Calculated properties

hcp Ru (space group P63/mmc) / DFT (r2SCAN) / average formation energy E_f for a vacancy set: 2.82 eV